compound	symmetry	case	functional	remark	result
vapor-phase conversion of Pt(PF3)3 and N2O to PtO(PF3)3 and N2 via oxygen transfer	-	-	ωB97X-D3(BJ)	-	relative entropy of the step-1-of-2 transition state with respect to the separated reactants at 298 K and 1 bar, triplet pathway -126.0 J/(mol K); zero-point energy contribution to the TS enthalpy, step 1 of 2, triplet path, relative to isolated reactants -3.2 kJ/mol
the reaction AlH3(N(CH3)3)* → AlH2(N(CH3)3)* + H* on Al/Ni-terminated NiAl(110) precovered with 1.2 iPr-amd per nm²	-	1.64 nm² cell, iPr-amd: N,N'-diisopropylacetamidinate	RPBE//rev-vdW-DF2	the clean surface's cell may differ in width	ETS(covered) − ETS(clean), both relative to the gas phase 1.01 eV
reaction of Al(CH3CH(CH2)CH3)2* with ZrBr4* to Al(CH3CH(CH2)CH3)2Br* + ZrBr3* on the Al-terminated (110) face of D023 ZrAl3	-	-	rev-vdW-DF2	further bonds break past the saddle	dTS(Zr-Br), breaking bond 3.76 Å; r(Al···Br) of the newly forming bond in the transition structure 3.51 Å; rigid-slab imaginary frequency at the first-order saddle point, given as a positive number 51 cm^-1; q_ads(TS), net Bader charge -1.95 e; zero-point energy contribution to the forward activation barrier -0.03 eV
gas-phase dissociative electron attachment e⁻ + TiCl3(Me-amd) → TiCl2(Me-amd)⁻ + Cl	-	Me-amd: N,N'-dimethylacetamidinato	r2SCAN-D4//ωB97X-D3(BJ)	not checked against measurements	thermodynamic threshold energy at 0 K 3.08 eV
a-SiO2 (4.1 OH/nm²)	-	band of the scissor of CH2 bonded to C and N (mixed with the antisymmetric deformation of CH3 bonded to C; antisymmetric deformation of CH3 bonded to N; one mode per cell) at the reacting site before the step (O)2Hf(NEtMe)2* + H2O → (O)2Hf(NEtMe)(OH)* + HNEtMe (earlier: Hf(NEtMe)4 binds at O-H and loses NEtMe as HNEtMe, then the grafted group loses NEtMe as HNEtMe to another O-H), cell area 1.5 nm²	rev-vdW-DF2	such values missed their lab check in r2SCAN+rVV10; one small patch, and a learned potential made the glass	harmonic frequency ω 1460 cm^-1
indium gallium zinc oxide InGaZnO4	R3m	cleavage fracture on (0001) planes, R3m with ordered cations, split across a 1.96 Å interplanar gap, one surface ending in O, the other in Ga and O	r²SCAN	may depend on the slab's thickness; on a k-mesh that may miss the band edges	theoretical energy gap Eg after rigid separation to a large distance 0.00 eV
bixbyite In2O3	Ia-3	Si on In's site next to Ti on In's site, charge +2, C1 symmetry, local vibrational mode: the highest of 5 found about its light atoms, mainly a stretch of O-Si	r²SCAN	its lab check passed, but had no case like this	harmonic vibrational frequency shift on substituting ³⁰Si for the defect's ²⁸Si -7.1 cm^-1; ¹⁶O → ¹⁸O isotope shift of the harmonic frequency for an O atom 1.68 Å from the defect Si atom -25.1 cm^-1
InP (110) surface, otherwise clean	-	reaction CH3* + H* → CH4(g) (recombinative desorption) at two bonded surface atoms (In-CH3 and P-H), 1.47 nm² surface cell	r2SCAN+rVV10	this method missed its lab check on barriers; a higher saddle may lie on the way	energy barrier 1.76 eV; reverse activation barrier measured from the adsorbed final state 2.08 eV
Si–Si bond rupture in aqueous medium with OH⁻ as the etching species (silicon represented by the cluster SiH2(SiH3)–SiH3)	-	1 M etchant, 4 more waters treated explicitly, associative channel	PBE0-D3(BJ)/SMD//B3LYP-D4	this method missed its lab check	relative Gibbs energy of the pre-reactive complex (25 °C, separated reactants as zero) 27.7 kJ/mol; G_rel of the 1st TS (forming Si–O bond, 25 °C, zero at separated reactants) 49.9 kJ/mol; ΔG(INT1, adduct) at 25 °C relative to separated reactants 37.4 kJ/mol; Gibbs free energy of TS2 (Si–Si bond cleavage) relative to the separated reactants at 25 °C 62.0 kJ/mol; ΔG(IM2) relative to isolated reactants (bond cleaved, new group on central atom, T = 25 °C) 42.2 kJ/mol; Gibbs free energy of TS3 (H transfer) relative to the separated reactants at 25 °C 43.4 kJ/mol
monoclinic Ga2O3	-	strontium substituting for gallium, Ga site in a shell of 6 O, mean radius 2.00 Å, charge states 0 and -1 with net moments of 1 μB and 0 μB respectively	DD-r2SCAN + one-dimensional multiphonon theory with HSE06 coupling	the same atoms are lower as another defect; the host also self-traps holes; from an extrapolated curve; near or past the s-wave limit, so it only shows fast capture; such values missed their lab check badly, and real capture can be far faster	direct multiphonon hole capture cross-section at 300 K, charge state -1 3.2e-14 cm²
Ti(CH3)Cl3 + NH2 → Ti(CH2)Cl3 + NH3 (abstraction, gas phase)	-	-	ωB97X-D3(BJ)	-	R_C–H (reacting bond in reactant 1) 1.10 Å; first-reactant Mayer bond order for the C–H bond that undergoes reaction 0.91; Hirshfeld atomic charge on titanium in reactant 1 0.45 e; Hirshfeld atomic charge on carbon in reactant 1 -0.24 e
gaseous Pt(CO)3(CNMe)⁻	-	doublet, in loosely held pieces, anion of: tricarbonyl(methyl isocyanide)platinum	ωB97X-D3(BJ)	-	shortest Pt–C distance 1.905 Å
bare (101) surface of anatase TiO2	-	surface Ti atom (bonded to 5 O, and to O of the adsorbate; 0.7 Å below the adsorbate-free surface's top heavy atom) beside intact adsorbed H2O2, 0.86 nm⁻² coverage	r2SCAN ΔSCF on r2SCAN+rVV10 geometries	less sure for a transition metal in a compound	EB(Ti 2p3/2) − EB(substrate Ti 2p3/2) 0.02 eV; Ti 2p3/2 CLS in the initial-state approximation, relative to the substrate peak -0.18 eV; ΔBE_final(Ti 2p3/2) vs. substrate peak 0.20 eV
amorphous InGaZnO_x (In/Ga/Zn molar ratio 1/2/1)	-	O atom (bonded to 3 Ga; 2.45 Å from the defect) at an O vacancy (charge +2; the missing O was bonded to 1 In and 3 Ga; nearest metals In at 2.0 Å, Ga at 2.3 Å, Ga at 2.3 Å, Ga at 2.6 Å and Ga at 3.4 Å)	LAK on r2SCAN geometries	such values missed their lab check; a learned potential made the glass; includes a lasting rearrangement of the glass	electric quadrupole coupling constant C_Q of the O-17 nucleus 5.44 MHz
the reaction CF3C(O)O* → CF2C(O)O* + F* on Ir(111) precovered with 7.8 F per nm²	-	1.03 nm² cell	r2SCAN+rVV10//rev-vdW-DF2	not checked against measurements	ΔE of reaction with adsorbates at infinite separation 0.86 eV
Al0.25Ga0.75N grown pseudomorphically on GaN(0001)	-	Ga atom (bonded to 3 N at 1.86 to 1.87 Å; 2.4 Å from the defect's centre; 0.8 Å into the GaN from the interface at the Ga face (0001) of GaN) at an N vacancy (charge +3; 1.6 Å into the GaN from the interface at the Ga face (0001) of GaN) in a stack	PBEsol ΔSCF on HSE06 geometries	atoms' shifts narrowly missed their lab check; one small model of the interface; the alloy is an ordered stand-in; a final state kept from drawing electrons into an empty level	Ga 2p binding energy shift referenced to the average in the interior of defect-free GaN 1.76 eV; initial-state (IS) core-level shift ΔEIS of Ga 2p, with the mean binding energy inside the defect-free GaN taken as zero 1.99 eV; Ga 2p core-level shift due to final-state screening, measured from the interior average of the GaN with the defect absent -0.23 eV
aqueous [Cu(C6H4N3)2]⁻ ion	-	linear, singlet, ligand bound by 2 ring N; ligand, in any protonation state: benzotriazole	ωB97M-V/SMD//B3LYP-D4 with no outer waters	-	HOMO energy level (E_HOMO) -8.201 eV; LUMO energy level (E_LUMO, potentially a diffuse state) 0.992 eV; solvation energy from a continuum solvent model -202.2 kJ/mol; dipole moment about the center of mass 12.44 D
Ga-Zn-O in the amorphous phase (Ga:Zn at. ratio 1:1)	-	O atom (neighbours Ga at 1.86 Å (which has 4 O), Ga at 1.88 Å (4 O), Ga at 1.99 Å (5 O)), quenched, defect-free, sample ID 6	LAK ΔSCF on r2SCAN geometries	not checked against measurements; a learned potential made the glass	ΔBE(O 1s) relative to the O mean in the defect-free film 0.27 eV
SiHCl2(ads) → SiHCl(ads) + Cl(ads) on Ti5Si3(0001) with mixed Si/Ti termination	-	-	RPBE//rev-vdW-DF2	not checked against measurements; the program warned about an electronic state	ΔE of reaction with adsorbates at infinite separation -1.10 eV
monoclinic HfO2	-	sulfur substituting for oxygen paired with strontium substituting for hafnium, 0 charge state, on the oxygen site with 3 hafnium neighbors between 2.04 and 2.14 Å	r²SCAN	-	Bader charge of one O atom 3.8 Å from the defect center -1.33 e; Bader charge of one O atom 4.3 Å from the defect center -1.35 e; Bader charge of one O atom 4.8 Å from the defect center -1.33 e
one adsorbed Au atom on an Nb(100) substrate	-	-	transition-state theory on PBEsol with r2SCAN+rVV10's prefactor	the same calculation in r2SCAN+rVV10 missed its lab check on barriers	jump rate per path along the easiest diffusion direction at 25 °C 11 s⁻¹; jump rate per path along the easiest diffusion direction at 100 °C 1800 s⁻¹; jump rate per path along the easiest diffusion direction at 250 °C 650000 s⁻¹; jump rate per path along the easiest diffusion direction at 400 °C 1.7e+07 s⁻¹
pristine tantalum (110) substrate	-	surface Ta atom (bonded to 10 Ta, and to N and 2 F of the adsorbate; 0.2 Å above the adsorbate-free surface's top heavy atom) beside reacted NF3 (split into N (on Ta) and 3 × F (on Ta)), 0.81 nm⁻² coverage	r2SCAN+rVV10	other products may be lower	min. Ta-Ta bond distance 2.79 Å; longest Ta-Ta bond distance 3.96 Å; Ta–N bond length to the adsorbate 1.98 Å; distance from Ta to the nearest F atom of the adsorbate 2.14 Å; d_max(Ta–F_ads) 2.17 Å
ordered inverse spinel Zn2SnO4	P4_122	arsenic substituting for zinc, Wyckoff 4a site, 6-fold coordinated by O, mean neighbour distance 2.13 Å	r2SCAN with HSE06 band edges	an unsure finite-size correction; the host's gap may be too narrow	(+/3+) level relative to the valence band maximum 2.07 eV; (+/3+) level's depth below the conduction band minimum 1.20 eV
amorphous Ga-Zn oxide (Ga:Zn = 1:5)	-	Zn atom (bonded to 3 O; to 4 O without the defect; 1.80 Å from the defect) at an O vacancy (charge +2; the missing O was bonded to 1 Ga and 2 Zn; nearest metals Zn at 1.8 Å, Zn at 1.8 Å, Ga at 2.9 Å, Zn at 3.1 Å and Zn at 3.5 Å)	LAK on r2SCAN geometries	such values missed their lab check; a learned potential made the glass	⁶⁷Zn quadrupolar coupling constant C_Q 48.9 MHz
Ru self-diffusion along the coincidence interface of Ru(0001) with Ti-terminated TiN(111)	-	16:13 coincidence cell, rotation angle 13.9°, TiN strained by 0.3% and 0.3%	RPBE	the same calculation in r2SCAN missed its lab check; an idealized interface	migration activation energy of Ru monovacancies along [2-1-10] 2.12 eV; migration activation energy of Ru monovacancies along [01-10] 2.12 eV; Em(Ru_i) along [2-1-10], self-interstitial 1.18 eV; Em(Ru_i) along [01-10], self-interstitial 1.18 eV
amorphous InGaZnO_x (In/Ga/Zn molar ratio 3/2/1)	-	O atom (bonded to 2 In, 1 Ga and 1 Zn; 3.60 Å from the defect) at an O vacancy holding one H (charge -1; as H on metal; the missing O was bonded to 2 In and 2 Ga; nearest metals Ga at 1.6 Å, Ga at 1.7 Å, In at 2.5 Å, In at 2.9 Å and In at 3.5 Å)	r²SCAN	such values missed their lab check; a learned potential made the glass; metals trap two of the electrons, and in HSE06 such forms are almost never as stable as charge +1; includes a lasting rearrangement of the glass	electric quadrupole coupling constant C_Q of the O-17 nucleus 2.25 MHz; EFG asymmetry parameter η 0.77
oxidation of the Ge–Si bond in Ge(SiH3)2(OH)-SiH3 (a cluster model of SiGe) by aqueous H2O2 in the presence of F⁻	-	nonconcerted oxidation, 3 additional explicit H₂O, 1 M preformed etchant complex	ωB97M-V/SMD//B3LYP-D4	this method missed its lab check	electronic energy of the fourth intermediate relative to the separated reactants (with the bond broken and nothing in its place) -29.3 kJ/mol; electronic energy of the fifth transition state relative to the separated reactants (Ge-O forms, O-O breaks and 3 H transfers) 19.0 kJ/mol; electronic energy of the product complex relative to the isolated reactants -487.5 kJ/mol
Si dangling bond (backed by three Si) with added Br near the interface of SiO2 on Si0.75Ge0.25(001) strained to Si	-	in the Si0.75Ge0.25, 0.8 Å away from interface 2	HSE	one site in one model; the site was built around H, so may be tight; a lower structure may be missing; not checked against measurements	ΔE(passivation) with Br2 molecules as the source or sink of atoms, for εF at midgap in Si0.75Ge0.25 (negative values exothermic) -1.25 eV; passivation reaction energy (negative if exothermic) from HBr, releasing 1/2 H2, Fermi level at mid-gap of Si0.75Ge0.25 -0.70 eV
C2H2(ads) → CHC(ads) + H(ads) on C54-TiSi2(131) (Si/Ti termination, a < b < c)	-	-	optB88-vdW//rev-vdW-DF2	not checked against measurements	ΔE of reaction with adsorbates at infinite separation 0.64 eV
amorphous In-Ga-Zn oxide (In:Ga:Zn = 4:1:1)	-	O atom (bonded to 2 In and 1 Ga; 2.61 Å from the defect) at an O vacancy holding two H (charge 0; as two H on metals; the missing O was bonded to 4 In; nearest metals In at 2.1 Å, In at 2.2 Å, In at 2.3 Å, In at 2.4 Å and Ga at 3.2 Å)	HSE06 on r2SCAN geometries	such values missed their lab check; a learned potential made the glass	electric quadrupole coupling constant C_Q of the O-17 nucleus 5.97 MHz
In-Zn-O in the amorphous phase (In:Zn at. ratio 1:5)	-	Zn atom (bonded to 4 O; 3.93 Å from the defect) at interstitial H (charge -1; as H on metal; nearest metals Zn at 1.7 Å, Zn at 1.7 Å, Zn at 1.9 Å, Zn at 3.1 Å and Zn at 3.2 Å)	r²SCAN	such values missed their lab check; a learned potential made the glass; usually not the lowest form at this charge	⁶⁷Zn quadrupolar coupling constant C_Q 30.6 MHz; EFG asymmetry parameter η 0.67
tetragonal SrTiO3	I4/mcm	rhodium substituting for titanium, charge +1, spin 1, about C1 symmetry, nucleus: O with 1 Rh at 1.95 Å, 1 Ti at 2.02 Å and 3 Sr at 2.69 to 2.77 Å, 1.95 Å from the atom with the most spin, mean of 2 alike	r2SCAN on HSE06 geometries	some of the distortion may be the host's own	quadrupolar coupling constant χ of oxygen-17 -6.39 MHz; Voronoi spin population of the atom 0.056 electrons